Relaxed structures from a DFT study of HI adsorbed on Ru(0001) precovered with 1.9 chd per nm²

They can include metastable forms and reference structures, such as a clean host or a free molecule. Learned potentials proposed many of the starting structures, and made any amorphous part.

A slab (C18H25IRu100), relaxed in rev-vdW-DF2 with the first 50 atoms held:
144
Lattice="13.5531 0 0 -6.7765 11.7373 0 0 0 22.5" pbc="T T F"
Ru 0 1.565 6
Ru 2.711 1.565 6
Ru 5.421 1.565 6
Ru 8.132 1.565 6
Ru 10.842 1.565 6
Ru -1.355 3.912 6
Ru 1.355 3.912 6
Ru 4.066 3.912 6
Ru 6.777 3.912 6
Ru 9.487 3.912 6
Ru -2.711 6.26 6
Ru 0 6.26 6
Ru 2.711 6.26 6
Ru 5.421 6.26 6
Ru 8.132 6.26 6
Ru -4.066 8.607 6
Ru -1.355 8.607 6
Ru 1.355 8.607 6
Ru 4.066 8.607 6
Ru 6.776 8.607 6
Ru -5.421 10.955 6
Ru -2.711 10.955 6
Ru 0 10.955 6
Ru 2.711 10.955 6
Ru 5.421 10.955 6
Ru 1.355 0.782 8.138
Ru 4.066 0.782 8.138
Ru 6.777 0.782 8.138
Ru 9.487 0.782 8.138
Ru 12.198 0.782 8.138
Ru 0 3.13 8.138
Ru 2.711 3.13 8.138
Ru 5.421 3.13 8.138
Ru 8.132 3.13 8.138
Ru 10.843 3.13 8.138
Ru -1.355 5.477 8.138
Ru 1.355 5.477 8.138
Ru 4.066 5.477 8.138
Ru 6.777 5.477 8.138
Ru 9.487 5.477 8.138
Ru -2.711 7.825 8.138
Ru 0 7.825 8.138
Ru 2.711 7.825 8.138
Ru 5.421 7.825 8.138
Ru 8.132 7.825 8.138
Ru -4.066 10.172 8.138
Ru -1.355 10.172 8.138
Ru 1.355 10.172 8.138
Ru 4.066 10.172 8.138
Ru 6.777 10.172 8.138
Ru -0.01 1.56 10.27
Ru 2.713 1.569 10.269
Ru 5.427 1.562 10.256
Ru 8.129 1.586 10.29
Ru 10.843 1.563 10.251
Ru -1.364 3.897 10.296
Ru 1.362 3.905 10.273
Ru 4.059 3.915 10.273
Ru 6.788 3.905 10.287
Ru 9.498 3.913 10.268
Ru -2.714 6.265 10.281
Ru 0.005 6.263 10.28
Ru 2.714 6.273 10.265
Ru 5.418 6.258 10.271
Ru 8.135 6.261 10.258
Ru -4.082 8.609 10.259
Ru -1.347 8.614 10.263
Ru 1.354 8.603 10.259
Ru 4.065 8.605 10.278
Ru 6.768 8.613 10.263
Ru 2.706 10.949 10.297
Ru -5.427 10.957 10.28
Ru -2.707 10.956 10.273
Ru -0.004 10.96 10.281
Ru 5.422 10.962 10.267
Ru 1.37 0.781 12.324
Ru 4.061 0.818 12.326
Ru 6.758 0.808 12.324
Ru 9.489 0.764 12.331
Ru 12.221 0.777 12.322
Ru 2.771 3.094 12.345
Ru 5.399 3.139 12.332
Ru -1.353 5.475 12.303
Ru 4.062 5.457 12.318
Ru 6.722 5.47 12.305
Ru 9.46 5.499 12.344
Ru -2.694 7.824 12.348
Ru 2.679 7.821 12.321
Ru -4.057 10.227 12.313
Ru 1.357 10.162 12.335
Ru 4.06 10.163 12.334
Ru 0.026 3.102 12.361
Ru 1.387 5.476 12.37
Ru -0.02 7.777 12.377
Ru 5.379 7.809 12.397
Ru 8.11 7.859 12.369
Ru -1.341 10.208 12.404
Ru 6.815 10.196 12.377
Ru 10.875 3.107 12.469
Ru 8.103 3.17 12.451
H 9.491 0.496 14.229
C 9.05 4.138 14.348
C -0.735 7.496 14.427
C -2.143 7.988 14.432
C 7.626 8.322 14.447
H 1.044 9.991 14.42
H 4.239 9.965 14.364
C 10.449 3.732 14.511
H 8.828 5.217 14.506
C 6.468 7.448 14.484
C -2.273 9.431 14.473
C 7.296 9.78 14.467
C 10.779 2.342 14.578
C 7.995 3.187 14.623
C 5.126 7.946 14.577
C -1.136 10.299 14.586
I 1.095 4.024 14.686
H -0.715 6.418 14.679
H 6.63 6.382 14.704
H -3.263 9.855 14.697
H -5.378 10.389 14.736
H 11.787 2.108 14.936
H 7.029 3.611 14.917
H -2.396 4.479 14.884
H 4.375 7.2 14.862
H -1.374 11.327 14.884
C 9.715 1.335 14.979
H -2.897 7.416 14.994
H 8.506 7.976 15.011
C 4.865 9.349 15.089
C 0.181 9.766 15.123
H 7.585 1.206 15.373
C 8.389 1.96 15.417
H 1.188 7.857 15.396
C 0.163 8.262 15.405
C 6.141 10.121 15.413
H 5.947 11.206 15.411
H -0.175 4.759 15.705
H 10.123 0.707 15.794
H 4.2 9.298 15.972
H 0.456 10.325 16.038
H -0.242 8.107 16.428
H 6.456 9.849 16.443
H 8.482 2.262 16.481

A slab (C18H25IRu100), relaxed in rev-vdW-DF2 with the first 50 atoms held:
144
Lattice="13.5531 0 0 -6.7765 11.7373 0 0 0 22.5" pbc="T T F"
Ru 0 1.565 6
Ru 2.711 1.565 6
Ru 5.421 1.565 6
Ru 8.132 1.565 6
Ru 10.842 1.565 6
Ru -1.355 3.912 6
Ru 1.355 3.912 6
Ru 4.066 3.912 6
Ru 6.777 3.912 6
Ru 9.487 3.912 6
Ru -2.711 6.26 6
Ru 0 6.26 6
Ru 2.711 6.26 6
Ru 5.421 6.26 6
Ru 8.132 6.26 6
Ru -4.066 8.607 6
Ru -1.355 8.607 6
Ru 1.355 8.607 6
Ru 4.066 8.607 6
Ru 6.776 8.607 6
Ru -5.421 10.955 6
Ru -2.711 10.955 6
Ru 0 10.955 6
Ru 2.711 10.955 6
Ru 5.421 10.955 6
Ru 1.355 0.782 8.138
Ru 4.066 0.782 8.138
Ru 6.777 0.782 8.138
Ru 9.487 0.782 8.138
Ru 12.198 0.782 8.138
Ru 0 3.13 8.138
Ru 2.711 3.13 8.138
Ru 5.421 3.13 8.138
Ru 8.132 3.13 8.138
Ru 10.843 3.13 8.138
Ru -1.355 5.477 8.138
Ru 1.355 5.477 8.138
Ru 4.066 5.477 8.138
Ru 6.777 5.477 8.138
Ru 9.487 5.477 8.138
Ru -2.711 7.825 8.138
Ru 0 7.825 8.138
Ru 2.711 7.825 8.138
Ru 5.421 7.825 8.138
Ru 8.132 7.825 8.138
Ru -4.066 10.172 8.138
Ru -1.355 10.172 8.138
Ru 1.355 10.172 8.138
Ru 4.066 10.172 8.138
Ru 6.777 10.172 8.138
Ru 2.713 1.568 10.245
Ru 1.36 8.608 10.236
Ru -0.005 1.561 10.293
Ru 5.421 1.563 10.267
Ru 8.132 1.569 10.285
Ru 10.844 1.56 10.275
Ru -1.358 3.903 10.27
Ru 1.37 3.902 10.276
Ru 4.067 3.91 10.272
Ru 6.781 3.911 10.252
Ru 9.489 3.897 10.259
Ru -2.721 6.248 10.284
Ru 8.148 6.247 10.283
Ru 0.005 6.263 10.257
Ru 2.723 6.277 10.286
Ru 5.418 6.271 10.285
Ru -4.066 8.615 10.264
Ru -1.35 8.609 10.28
Ru 4.066 8.599 10.266
Ru 6.784 8.605 10.274
Ru -5.4 10.947 10.283
Ru 2.729 10.949 10.288
Ru -2.699 10.958 10.261
Ru -0.007 10.961 10.284
Ru 5.422 10.953 10.283
Ru 1.344 0.776 12.33
Ru 6.793 0.79 12.315
Ru 9.489 0.766 12.326
Ru 12.189 0.792 12.333
Ru 2.76 3.135 12.332
Ru 5.412 3.142 12.314
Ru 10.874 3.115 12.348
Ru 4.073 5.442 12.316
Ru -1.339 5.524 12.295
Ru 1.37 5.471 12.337
Ru 6.749 5.481 12.33
Ru -2.682 7.788 12.306
Ru -0.017 7.817 12.305
Ru 8.127 7.826 12.316
Ru -1.335 10.126 12.348
Ru 1.332 10.188 12.327
Ru 6.815 10.18 12.313
Ru 0 3.111 12.358
Ru 9.534 5.479 12.444
Ru 5.481 7.835 12.358
Ru -4.039 10.114 12.45
Ru 4.121 10.184 12.445
Ru 4.079 0.819 12.476
Ru 8.104 3.095 12.478
Ru 2.687 7.808 12.458
H 6.493 5.61 14.232
H 1.092 10.291 14.235
H 1.14 0.869 14.252
C 4.443 8.817 14.347
C -2.692 10.448 14.343
C 9.888 4.206 14.356
C 4.421 0.123 14.516
C 8.845 3.193 14.522
H 10.933 3.865 14.52
C 3.387 7.819 14.509
H 5.49 8.462 14.494
H -1.866 9.718 14.492
C 3.375 1.091 14.599
C 7.473 3.589 14.585
C 9.582 5.597 14.613
C 2.023 8.245 14.562
C -4.038 9.989 14.615
C 4.167 10.21 14.619
I 0.917 4.254 14.693
H 5.43 0.366 14.865
H 9.15 2.206 14.881
H 6.772 2.831 14.947
H -3.119 6.221 14.91
H 3.671 6.819 14.851
H 1.298 7.497 14.897
H -4.127 8.937 14.909
H 5.028 10.816 14.921
C 1.978 0.652 15.002
H 3.666 2.081 14.962
C 7.124 5.013 14.98
C 1.7 9.668 14.98
H 8.048 6.938 15.338
C 8.319 5.869 15.403
C 2.912 10.491 15.42
H -5.962 10.601 15.38
C -4.907 10.924 15.425
H 2.668 11.565 15.381
H -0.399 4.976 15.633
H 1.632 1.304 15.826
H 6.383 4.97 15.802
H 0.956 9.628 15.799
H 8.537 5.661 16.471
H 3.126 10.251 16.482
H -4.596 10.846 16.488

A slab (C18H25IRu100), relaxed in rev-vdW-DF2 with the first 50 atoms held:
144
Lattice="13.5531 0 0 -6.7765 11.7373 0 0 0 22.5" pbc="T T F"
Ru 0 1.565 6
Ru 2.711 1.565 6
Ru 5.421 1.565 6
Ru 8.132 1.565 6
Ru 10.842 1.565 6
Ru -1.355 3.912 6
Ru 1.355 3.912 6
Ru 4.066 3.912 6
Ru 6.777 3.912 6
Ru 9.487 3.912 6
Ru -2.711 6.26 6
Ru 0 6.26 6
Ru 2.711 6.26 6
Ru 5.421 6.26 6
Ru 8.132 6.26 6
Ru -4.066 8.607 6
Ru -1.355 8.607 6
Ru 1.355 8.607 6
Ru 4.066 8.607 6
Ru 6.776 8.607 6
Ru -5.421 10.955 6
Ru -2.711 10.955 6
Ru 0 10.955 6
Ru 2.711 10.955 6
Ru 5.421 10.955 6
Ru 1.355 0.782 8.138
Ru 4.066 0.782 8.138
Ru 6.777 0.782 8.138
Ru 9.487 0.782 8.138
Ru 12.198 0.782 8.138
Ru 0 3.13 8.138
Ru 2.711 3.13 8.138
Ru 5.421 3.13 8.138
Ru 8.132 3.13 8.138
Ru 10.843 3.13 8.138
Ru -1.355 5.477 8.138
Ru 1.355 5.477 8.138
Ru 4.066 5.477 8.138
Ru 6.777 5.477 8.138
Ru 9.487 5.477 8.138
Ru -2.711 7.825 8.138
Ru 0 7.825 8.138
Ru 2.711 7.825 8.138
Ru 5.421 7.825 8.138
Ru 8.132 7.825 8.138
Ru -4.066 10.172 8.138
Ru -1.355 10.172 8.138
Ru 1.355 10.172 8.138
Ru 4.066 10.172 8.138
Ru 6.777 10.172 8.138
Ru 8.132 6.257 10.248
Ru -0.013 1.566 10.259
Ru 2.715 1.571 10.264
Ru 5.419 1.563 10.261
Ru 8.137 1.566 10.274
Ru 10.837 1.57 10.265
Ru -1.361 3.917 10.282
Ru 1.359 3.918 10.276
Ru 4.063 3.916 10.283
Ru 6.773 3.907 10.297
Ru 9.488 3.917 10.268
Ru -2.72 6.26 10.261
Ru 0.009 6.263 10.273
Ru 2.713 6.258 10.255
Ru 5.42 6.28 10.289
Ru -4.079 8.594 10.301
Ru -1.353 8.609 10.273
Ru 1.357 8.607 10.289
Ru 4.071 8.599 10.291
Ru 6.789 8.608 10.272
Ru -5.424 10.964 10.281
Ru -2.707 10.953 10.268
Ru -0.003 10.956 10.252
Ru 2.707 10.955 10.27
Ru 5.425 10.953 10.258
Ru 6.75 0.758 12.318
Ru 5.427 3.119 12.335
Ru 8.129 3.124 12.334
Ru 0.009 3.184 12.312
Ru -1.346 5.453 12.314
Ru 1.362 5.502 12.329
Ru 4.045 5.504 12.325
Ru 6.778 5.457 12.331
Ru 9.509 5.472 12.321
Ru 2.703 7.826 12.338
Ru -4.041 10.163 12.31
Ru -1.325 10.209 12.333
Ru 1.34 10.165 12.324
Ru 4.01 10.167 12.307
Ru 6.751 10.198 12.348
Ru 4.057 0.72 12.379
Ru 1.382 0.773 12.359
Ru 9.447 0.769 12.398
Ru 12.182 0.815 12.369
Ru 2.727 3.164 12.403
Ru 10.88 3.152 12.379
Ru -2.698 7.827 12.355
Ru 0.03 7.827 12.377
Ru 5.393 7.864 12.449
Ru 8.163 7.799 12.469
H 6.756 5.187 14.232
C 6.384 8.833 14.345
C 3.384 0.422 14.444
C 1.968 0.896 14.444
C 11.701 1.28 14.445
H 5.124 2.944 14.407
H 8.317 2.922 14.369
C 10.543 0.405 14.483
C 1.815 2.336 14.482
C 11.368 2.738 14.468
C 7.776 8.407 14.514
H 6.178 9.918 14.495
C 9.202 0.902 14.578
C 2.938 3.226 14.583
C 8.081 7.009 14.572
C 5.313 7.901 14.623
H 0.821 2.743 14.712
H -1.304 3.346 14.734
I -1.366 8.106 14.713
H -3.34 11.082 14.691
H 3.929 11.075 14.701
H 8.45 0.156 14.86
H 2.682 4.247 14.888
H 9.086 6.755 14.924
H 4.353 8.343 14.915
H -5.055 9.143 14.88
H 1.217 0.314 15
H 12.582 0.934 15.009
C 7 6.021 14.981
C 8.94 2.304 15.094
C 4.267 2.715 15.115
H 5.302 0.824 15.402
C 4.271 1.214 15.411
C 10.217 3.074 15.42
H 10.024 4.16 15.424
H 4.87 5.931 15.382
C 5.687 6.671 15.421
H -1.512 6.609 15.617
H 7.401 5.389 15.796
H 8.275 2.251 15.977
H 4.542 3.287 16.022
H 3.873 1.064 16.437
H 10.534 2.797 16.448
H 5.791 6.974 16.484

A slab (C18H25IRu100), relaxed in rev-vdW-DF2 with the first 50 atoms held:
144
Lattice="13.5531 0 0 -6.7765 11.7373 0 0 0 22.5" pbc="T T F"
Ru 0 1.565 6
Ru 2.711 1.565 6
Ru 5.421 1.565 6
Ru 8.132 1.565 6
Ru 10.842 1.565 6
Ru -1.355 3.912 6
Ru 1.355 3.912 6
Ru 4.066 3.912 6
Ru 6.777 3.912 6
Ru 9.487 3.912 6
Ru -2.711 6.26 6
Ru 0 6.26 6
Ru 2.711 6.26 6
Ru 5.421 6.26 6
Ru 8.132 6.26 6
Ru -4.066 8.607 6
Ru -1.355 8.607 6
Ru 1.355 8.607 6
Ru 4.066 8.607 6
Ru 6.776 8.607 6
Ru -5.421 10.955 6
Ru -2.711 10.955 6
Ru 0 10.955 6
Ru 2.711 10.955 6
Ru 5.421 10.955 6
Ru 1.355 0.782 8.138
Ru 4.066 0.782 8.138
Ru 6.777 0.782 8.138
Ru 9.487 0.782 8.138
Ru 12.198 0.782 8.138
Ru 0 3.13 8.138
Ru 2.711 3.13 8.138
Ru 5.421 3.13 8.138
Ru 8.132 3.13 8.138
Ru 10.843 3.13 8.138
Ru -1.355 5.477 8.138
Ru 1.355 5.477 8.138
Ru 4.066 5.477 8.138
Ru 6.777 5.477 8.138
Ru 9.487 5.477 8.138
Ru -2.711 7.825 8.138
Ru 0 7.825 8.138
Ru 2.711 7.825 8.138
Ru 5.421 7.825 8.138
Ru 8.132 7.825 8.138
Ru -4.066 10.172 8.138
Ru -1.355 10.172 8.138
Ru 1.355 10.172 8.138
Ru 4.066 10.172 8.138
Ru 6.777 10.172 8.138
Ru 0.01 1.559 10.285
Ru 2.71 1.568 10.257
Ru 5.429 1.563 10.286
Ru 8.134 1.561 10.264
Ru 10.845 1.556 10.281
Ru -1.35 3.918 10.267
Ru 1.365 3.902 10.264
Ru 4.063 3.909 10.252
Ru 6.783 3.926 10.288
Ru 9.484 3.899 10.251
Ru 8.125 6.249 10.271
Ru -2.7 6.257 10.272
Ru -0.006 6.257 10.272
Ru 2.722 6.258 10.283
Ru 5.415 6.258 10.258
Ru -4.058 8.616 10.276
Ru -1.351 8.616 10.264
Ru 1.361 8.616 10.296
Ru 4.061 8.603 10.288
Ru 6.78 8.608 10.27
Ru -2.721 10.946 10.281
Ru -5.428 10.961 10.256
Ru 0.001 10.96 10.259
Ru 2.702 10.961 10.286
Ru 5.431 10.958 10.268
Ru 4.084 0.782 12.317
Ru 6.777 0.769 12.343
Ru 12.205 0.825 12.314
Ru -0.014 3.131 12.317
Ru 2.7 3.135 12.307
Ru 5.436 3.113 12.321
Ru 8.162 3.143 12.318
Ru 10.854 3.168 12.323
Ru -1.404 5.446 12.349
Ru 1.341 5.455 12.35
Ru 9.517 5.468 12.324
Ru -2.715 7.805 12.319
Ru 2.728 7.832 12.317
Ru 5.459 7.843 12.343
Ru 8.194 7.785 12.291
Ru -1.369 10.148 12.313
Ru 4.096 10.142 12.33
Ru 6.784 10.135 12.332
Ru 6.817 5.5 12.443
Ru -0.027 7.829 12.364
Ru -4.07 10.129 12.444
Ru 1.344 10.162 12.435
Ru 1.36 0.827 12.488
Ru 9.566 0.785 12.474
Ru 4.04 5.455 12.473
H 4.357 10.1 14.25
H 4.257 0.896 14.264
H 5.501 2.914 14.26
C 5.832 6.521 14.32
C -5.424 10.445 14.338
C 1.07 11.683 14.364
C 0.999 0.116 14.515
H 6.807 0.333 14.496
C 8.924 0.9 14.538
C 4.445 6.097 14.507
H 6.034 7.612 14.453
H 7.307 9.709 14.483
C 10.277 0.43 14.576
C 2.035 1.098 14.603
C 4.143 4.702 14.585
C 6.913 5.605 14.612
C -4.075 9.998 14.612
C 1.3 10.275 14.606
I 0.321 6.382 14.682
H 8.68 1.924 14.836
H -0.011 0.35 14.863
H 11.023 1.164 14.898
H 3.142 4.45 14.948
H 7.868 6.064 14.893
H 3.726 6.84 14.868
H -3.97 8.943 14.893
H 0.409 9.707 14.903
C 3.432 0.667 15.019
H 1.728 2.083 14.969
C 5.236 3.733 15.011
C 3.773 10.737 15.002
H 7.358 3.667 15.45
C 6.538 4.404 15.448
H 2.734 8.884 15.437
C 2.528 9.967 15.439
H -2.164 10.623 15.394
C -3.221 10.937 15.432
H 1.639 7.021 15.7
H 4.847 3.114 15.839
H 4.516 10.748 15.824
H 3.759 1.31 15.856
H 6.416 4.743 16.498
H 2.303 10.242 16.491
H -3.54 10.849 16.492
